Computed values

According to DFT (r2SCAN), amorphous Hf0.7Si0.3O2 on Ge (remark: a learned potential made the glass; this method failed its lab check) has an insulator density of 6.655 g/cm³ and an insulator's optical permittivity of 3.374.
According to DFT (r2SCAN), a WSi2/Si(110) Schottky contact, with segregated Sb has an interface energy of 1.71 J/m².
At the r²SCAN+rVV10 with HSE06 band edges level, an YbHg(100) [Pm-3m] contact on IrF3(01-12) [R-3c] (remark: this method failed a lab check: a barrier's change between two metals on one substrate) shows an electron barrier of 2.15 eV and a hole barrier of 1.08 eV.
According to a dielectric-dependent hybrid with spin–orbit coupling, PbTiO3/PbHfxTi1−xO3 (x = 0.25), coherently strained to (001)-oriented PbTiO3 has a hole barrier from the first layer into the second of -0.005 eV, a calculated first layer's gap of 2.467 eV and a calculated second layer's gap of 2.488 eV.
According to r²SCAN+rVV10, Ni(001) on a Si-terminated La2SiO5(010) (X1 oxyorthosilicate structure) substrate has a spacing of 1.57 Å.
At the DFT (r2SCAN) level, the GaP/amorphous La0.9Ti0.1O1.55 interface (remark: a learned potential made the glass; this method failed its lab check) shows an insulator density of 6.003 g/cm³ and an insulator's optical permittivity of 4.311.
At the r²SCAN+rVV10 level, Ir(111) on a SrF2(110) (fluorite structure) substrate shows a spacing of 2.22 Å.
According to r²SCAN+rVV10, a ZrO2(111) [Fm-3m] (distorted by relaxation)/Ir(111) [Fm-3m] junction (remark: this method missed its lab check) has a static permittivity of the film's bulk crystal along the normal of 37.8 and an electronic permittivity of the film's bulk crystal along the normal of 5.33.
At the r²SCAN+rVV10 level, an Al2O3(01-12) [R-3c]/NiSi(001) [Pnma] junction (remark: an idealized interface; this method failed its lab check) shows an inverse interface capacitance with frozen ions of 0.5 m²/F and an added equivalent oxide thickness with frozen ions of 0.2 Å.
At the r²SCAN+rVV10 with HSE06 band edges level, a Zr(10-11) [P63/mmc] contact on InP(110) [F-43m] (remark: this method failed a lab check: a barrier's change between two metals on one substrate) shows an electron barrier of 0.45 eV and a hole barrier of 0.93 eV.
At the r²SCAN+rVV10 level, P42/mmc PtS(112) on C2/m AlNbO4(110) shows a work of separation of 0.84 J/m², a shortest distance across of 2.09 Å and an interface dipole of 0.70 eV.
According to HSE06 with spin–orbit coupling, Al0.75Ga0.25As0.25Sb0.75/In0.5625Ga0.4375As0.9375Sb0.0625, coherently strained to (110)-oriented InAs0.8125P0.1875 has an electron barrier from the first layer into the second of -1.344 eV, a hole barrier from the first layer into the second of 0.074 eV, a calculated first layer's gap of 1.461 eV and a calculated second layer's gap of 0.192 eV.
At the r²SCAN+rVV10 level, a Pd2Si(10-10) [P-62m]/TiSi2(001) [Cmcm] junction shows a work of separation of 3.45 J/m², a shortest distance across of 2.28 Å and a contact potential of 0.09 eV.
According to r²SCAN+rVV10, a Pt2Te3(0001) [R-3m]/GeS(001) [Pnma] junction has a shortest distance across of 3.14 Å and an interface dipole of 0.12 eV.
At the DFT (r2SCAN) level, a RhIn/diamond(110) Schottky contact shows an interface energy of 4.36 J/m².
At the HSE06 with spin–orbit coupling level, GaAs/Al0.25Ga0.75As0.9375P0.0625, coherently strained to (001)-oriented GaAs shows an electron barrier from the first layer into the second of 0.200 eV, a hole barrier from the first layer into the second of 0.168 eV, a calculated first layer's gap of 1.304 eV and a calculated second layer's gap of 1.672 eV.
According to r²SCAN+rVV10 with HSE06 band edges, a ZrNI/MoSe2 van der Waals heterostructure has an electron barrier from the lower sheet into the upper of -0.402 eV.
According to r²SCAN+rVV10 with HSE06 band edges, C2221 Y3TaO7(100) on Pnma GeS(001) has a valence offset (film less substrate) of -3.13 eV and a conduction offset (film less substrate) of 0.25 eV.
According to r²SCAN+rVV10, a MgF2(100) [P42/mnm]/Mo2N(001) [I41/amd] junction (remark: this method missed its lab check) has a static permittivity of the film along the normal of 5.36.
At the r²SCAN+rVV10 level, a VTc(100) [Pm-3m]/CaHCl(001) [P4/nmm] junction (remark: this method failed a lab check: work of separation) shows a work of separation of 0.70 J/m².
According to r²SCAN+rVV10, Pd(001) on a Si2N2O(110) (sinoite structure) substrate (remark: this method failed its lab check) has a work of separation of 2.00 J/m², a work of adhesion (at most twice the metal's surface energy) of 2.00 J/m² and a contact angle of 93 degrees.
At the DFT (r2SCAN) level, oxygen at an interfacial interstitial position in the Sc3Si5(11-20)/Si(001) contact (incorporated dose: 0.56x10^14 at/cm2) (remark: another sort of site lies lower; an idealized interface; this method failed its lab check) shows a segregation energy (from the interior of Si) of -1.41 eV, a segregation energy (from the interior of Sc3Si5) of -1.00 eV and a shift of the electron barrier (doped less clean) of 0.01 eV.
According to r²SCAN with HSE06 band edges, a BaGe/AlGaN2(10-10) Schottky contact (remark: this method failed its lab check) has an electron barrier of 1.74 eV and a hole barrier of 2.45 eV.
According to r²SCAN+rVV10, a CdS(110) [F-43m]/RbTmO2(0001) [R-3m] junction has a work of separation of 0.29 J/m², a shortest distance across of 3.44 Å and an interface dipole of 2.89 eV.
At the DFT (r2SCAN) level, O as an interstitial at the interface of PtSi(110) on Si(111) (0.65×10¹⁴ per cm²) (remark: another sort of site lies lower; an idealized interface; this method failed its lab check) shows a segregation energy (from the interior of Si) of -1.13 eV, a segregation energy (from the interior of PtSi) of -3.16 eV and a shift of the electron barrier (doped less clean) of 0.00 eV.
According to r²SCAN+rVV10, Fm-3m CaSe(100) on P42/nmc ZrO2(001) has a work of separation of 0.49 J/m², a shortest distance across of 2.54 Å and an interface dipole of -0.37 eV.
At the r²SCAN with HSE06 band edges level, a ZrFe2/AlGaN2(10-10) Schottky contact (remark: this method failed its lab check) shows an electron barrier of 1.76 eV and a hole barrier of 2.42 eV.
According to r²SCAN with HSE06 band edges, an InP3/diamond(100) Schottky contact (remark: this method failed its lab check) has an electron barrier of 3.79 eV and a hole barrier of 1.51 eV.
According to r²SCAN with HSE06 band edges, a Li/AlGaAs2(001) Schottky contact (remark: this method failed a lab check: a barrier's change between two contacts on one III–V crystal; this method failed a lab check: a barrier's change between two nitrides or other such compounds on Si or Ge) has an electron barrier of 0.10 eV and a hole barrier of 1.64 eV.
At the r²SCAN+rVV10 with HSE06 band edges level, the Mg2Sn(111) [Fm-3m]/Y2SiO5(11-1) [C2/c] heterojunction shows a valence offset (film less substrate) of 5.21 eV and a conduction offset (film less substrate) of -1.30 eV.
According to r²SCAN+rVV10 with HSE06 band edges, the SiO2(100) [P41212]/BaTiO3(11-20) [R3m] heterojunction has a valence offset (film less substrate) of -1.58 eV and a conduction offset (film less substrate) of 2.31 eV.
At the r²SCAN with HSE06 band edges level, Ni3Si on InGaAs2(001) (remark: this method failed its lab check) shows an electron barrier of 0.05 eV and a hole barrier of 0.47 eV.